Simulation summary

When AlTeBr3Cl4 (P63mc) is calculated with r2SCAN+D4, the crystallographic density D_x is 2.78 g/cc.

We ran DFT-r2SCAN on NaYGeSe4 (P21) and found that its crystallographic density D_x is 4.26 g/cc, its signed distance to the hull of all other phases (positive above) is 54 meV per atom and its cohesive energy per atom is 3.97 eV atom⁻¹.

We ran DFT-r2SCAN on BaBeS2 (I-42d) and found that its crystallographic density D_x is 3.97 g/cc, its signed distance to the hull of all other phases (positive above) is 133 meV per atom and its cohesive energy per atom is 4.63 eV atom⁻¹.

We ran DFT-r2SCAN on Zr4RhCu (P4/mcc) and found that its crystallographic density D_x is 7.54 g/cc, its signed distance to the hull of all other phases (positive above) is 28 meV per atom, its cohesive energy per atom is 5.70 eV atom⁻¹ and its electronic DOS g(E_F) is 1.16 per eV per atom.

We ran DFT-r2SCAN on Ca2HgGa (Fm-3m) and found that its crystallographic density D_x is 5.71 g/cc, its signed distance to the hull of all other phases (positive above) is 26 meV per atom, its cohesive energy per atom is 2.41 eV atom⁻¹ and its electronic DOS g(E_F) is 0.54 per eV per atom.

When IO2F (Cc) is calculated with DFT-r2SCAN, the crystallographic density D_x is 4.33 g/cc, the signed distance to the hull of all other phases (positive above) is 27 meV per atom and the cohesive energy per atom is 2.61 eV atom⁻¹.

We ran DFT-PBEsol on Sc2HfSe4 (C2/m) and found that its crystallographic density D_x is 6.47 g/cc and its electronic DOS g(E_F) is 0.38 per eV per atom.

When LiMgF3 (R-3) is calculated with DFT-r2SCAN, the crystallographic density D_x is 2.90 g/cc and the cohesive energy per atom is 4.73 eV atom⁻¹.

We ran DFT-r2SCAN on Sb2O3 (Pnma) and found that its crystallographic density D_x is 5.25 g/cc and its cohesive energy per atom is 4.11 eV atom⁻¹. As measured, Sb2O3 (phase not stated) has a cohesive energy of 4.0547 eV per atom (0 K). As measured, Sb2O3 (valentinite, Pccn) has a density of 5.76 g/cm³.

We ran r2SCAN+D4 on orthorhombic HCl and found that its crystallographic density D_x is 1.61 g/cc and its signed distance to the hull of all other phases (positive above) is -202 meV per atom. Measurements on it find a density of 1.56 g/cm³ (solid, corrected to 0 K).

We ran DFT-r2SCAN on NeRh4P12 (Im-3) and found that its crystallographic density D_x is 5.13 g/cc, its signed distance to the hull of all other phases (positive above) is 13 meV per atom, its cohesive energy per atom is 4.29 eV atom⁻¹ and its electronic DOS g(E_F) is 0.05 per eV per atom.

When LiF (P63/mmc) is calculated with DFT-r2SCAN, the crystallographic density D_x is 2.31 g/cc, the signed distance to the hull of all other phases (positive above) is 25 meV per atom and the cohesive energy per atom is 4.37 eV atom⁻¹. Experimentally, LiF (Fm-3m) has a cohesive energy of 849 kJ/mol, or 4.4 eV per atom (enthalpy of atomization). Experimentally, LiF (rock-salt, Fm-3m) has a density of 2.6 g/cm³.

We ran r2SCAN+rVV10 on AuSbO3 (C2/m) and found that its crystallographic density D_x is 8.02 g/cc, its signed distance to the hull of all other phases (positive above) is 76 meV per atom, its cohesive energy per atom is 4.03 eV atom⁻¹ and its electronic DOS g(E_F) is 0.03 per eV per atom.

We ran DFT-PBEsol on Ti2FeRu (Fm-3m) and found that its crystallographic density D_x is 7.87 g/cc and its electronic DOS g(E_F) is 0.24 per eV per atom.

We ran DFT-r2SCAN on SrGa2Si2 (I4/mmm) and found that its crystallographic density D_x is 4.61 g/cc, its cohesive energy per atom is 3.62 eV atom⁻¹ and its electronic DOS g(E_F) is 0.305 per eV per atom.

We ran r2SCAN+rVV10 on Hg5H2ClF2 (C2/m) and found that its crystallographic density D_x is 7.91 g/cc, its cohesive energy per atom is 1.86 eV atom⁻¹ and its electronic DOS g(E_F) is 0.11 per eV per atom.

When HfRe2 (Fd-3m) is calculated with DFT-r2SCAN, the crystallographic density D_x is 17.85 g/cc, the signed distance to the hull of all other phases (positive above) is 47 meV per atom and the electronic DOS g(E_F) is 0.95 per eV per atom.

When CaZn (Pm-3m) is calculated with DFT-r2SCAN, the crystallographic density D_x is 3.59 g/cc, the signed distance to the hull of all other phases (positive above) is 22 meV per atom, the cohesive energy per atom is 2.01 eV atom⁻¹ and the electronic DOS g(E_F) is 0.60 per eV per atom. In experiments on CaZn (CrB type, Cmcm), the density is 3.23 g/cm³ (X-ray density, X-ray diffraction).

We ran DFT-r2SCAN on CaAl2P2 (P63/mmc) and found that its crystallographic density D_x is 2.43 g/cc, its signed distance to the hull of all other phases (positive above) is 25 meV per atom and its cohesive energy per atom is 4.10 eV atom⁻¹.

We ran DFT-r2SCAN on CO2 phase I and found that its crystallographic density D_x is 1.68 g/cc, its signed distance to the hull of all other phases (positive above) is -216 meV per atom and its cohesive energy per atom is 5.80 eV atom⁻¹. Experimentally, it has a density of 1.56 g/cm³ (cubic, 194 K).

When KLi2TaS4 (I-42m) is calculated with r2SCAN+rVV10, the crystallographic density D_x is 3.23 g/cc, the signed distance to the hull of all other phases (positive above) is 36 meV per atom and the cohesive energy per atom is 4.49 eV atom⁻¹.

We ran r2SCAN+rVV10 on LuWSe2Br3 (P3) and found that its crystallographic density D_x is 6.51 g/cc, its signed distance to the hull of all other phases (positive above) is 19 meV per atom and its cohesive energy per atom is 4.68 eV atom⁻¹.

We ran DFT-PBEsol on LiSi8 (P-43m) and found that its crystallographic density D_x is 2.33 g/cc and its electronic DOS g(E_F) is 0.27 per eV per atom.

We ran r2SCAN+U+rVV10 on MnBr2 (I-42d) and found that its crystallographic density D_x is 3.86 g/cc and its signed distance to the hull of all other phases (positive above) is 90 meV per atom. Experimentally, MnBr2 (CdI2 type, P-3m1) has a density of 4.385 g/cm³ (298 K, pycnometry in toluene).

We ran r2SCAN+rVV10 on KBF4 (I-42m) and found that its crystallographic density D_x is 2.35 g/cc, its signed distance to the hull of all other phases (positive above) is 32 meV per atom and its cohesive energy per atom is 5.05 eV atom⁻¹. Experimentally, KBF4 (Pnma) has a density of 2.559 g/cm³ (293 K).

When Sr3Cd2 (P4/mbm) is calculated with DFT-r2SCAN, the crystallographic density D_x is 4.20 g/cc, the signed distance to the hull of all other phases (positive above) is 10 meV per atom, the cohesive energy per atom is 1.78 eV atom⁻¹ and the electronic DOS g(E_F) is 0.89 per eV per atom.

We ran DFT-r2SCAN on LaPdPb (P-62m) and found that its crystallographic density D_x is 10.00 g/cc, its signed distance to the hull of all other phases (positive above) is -59 meV per atom, its cohesive energy per atom is 4.48 eV atom⁻¹ and its electronic DOS g(E_F) is 0.31 per eV per atom.

We ran DFT-PBEsol on NiPdBe2 (P4/mmm) and found that its crystallographic density D_x is 7.75 g/cc and its electronic DOS g(E_F) is 0.34 per eV per atom.

When K3Be2F7 (C2/c) (no spin) is calculated with r2SCAN+rVV10, the crystallographic density D_x is 2.56 g/cc and the cohesive energy per atom is 4.75 eV atom⁻¹.

When In2TeSeCl2 (Cm) is calculated with optB86b-vdW, the crystallographic density D_x is 4.53 g/cc and the signed distance to the hull of all other phases (positive above) is 56 meV per atom.

When Sr2GaPb (Amm2) is calculated with DFT-r2SCAN, the crystallographic density D_x is 5.55 g/cc, the signed distance to the hull of all other phases (positive above) is 50 meV per atom and the cohesive energy per atom is 2.94 eV atom⁻¹.

When Ba3PtTe2 (Immm) is calculated with r2SCAN+rVV10, the crystallographic density D_x is 6.06 g/cc, the signed distance to the hull of all other phases (positive above) is 102 meV per atom and the cohesive energy per atom is 4.56 eV atom⁻¹.